{"compound": "AlTa3C2 MAX phase", "system": "(0001) plane strained biaxially by -1.5%", "method": "DFT-PBE", "strain perpendicular to the (0001) plane [%]": 0.965}
{"compound": "trigonal ordered SnS1.25Se0.75", "space_group": "P3m1", "system": "(0001) plane strained biaxially by +0.8%", "method": "PBE+D3(BJ)", "strain perpendicular to the (0001) plane [%]": -0.674}
{"compound": "delta2-molybdenum mononitride", "system": "(0001) plane strained biaxially by +1.5%", "method": "DFT-PBE", "strain perpendicular to the (0001) plane [%]": -0.833}
{"compound": "trigonal ordered MoSe0.5Te1.5", "space_group": "P3m1", "system": "(0001) plane strained biaxially by -1%", "method": "rev-vdW-DF2", "strain perpendicular to the (0001) plane [%]": 0.550}
{"compound": "trigonal MoWSSe3", "space_group": "P3m1", "system": "(0001) plane strained biaxially by +1%", "method": "PBE+D3(BJ)", "strain perpendicular to the (0001) plane [%]": -0.372}
{"compound": "CdI2-type magnesium iodide", "space_group": "P-3m1", "system": "(0001) plane strained biaxially by +0.8%", "method": "r²SCAN+D3(BJ)", "strain perpendicular to the (0001) plane [%]": -0.463}
{"compound": "trigonal ordered Hg0.375Zn0.625S", "space_group": "P3m1", "system": "(0001) plane strained biaxially by +1%", "method": "DFT-PBE", "strain perpendicular to the (0001) plane [%]": -0.664}
{"compound": "rhombohedral MnNi", "space_group": "R-3m", "system": "(0001) plane strained biaxially by -3%", "method": "DFT (LDA)", "strain perpendicular to the (0001) plane [%]": 1.702}
{"compound": "Fe5Si3", "space_group": "P63/mcm", "system": "-3.6% biaxial strain in the (0001) plane", "method": "DFT-PBEsol", "strain perpendicular to the (0001) plane [%]": 2.802}
{"compound": "hexagonal Mo2TiC3", "space_group": "P-6m2", "system": "(0001) plane strained biaxially by +4.5%", "method": "DFT-PBE", "strain perpendicular to the (0001) plane [%]": -1.492}
{"compound": "trigonal Ge2SbGaTe5", "space_group": "P3m1", "system": "(0001) plane strained biaxially by -3%", "method": "rev-vdW-DF2", "strain perpendicular to the (0001) plane [%]": 3.126}
{"compound": "trigonal SnPb2I6", "space_group": "P-3m1", "system": "(0001) plane strained biaxially by +1.5%", "method": "rVV10", "strain perpendicular to the (0001) plane [%]": -1.589}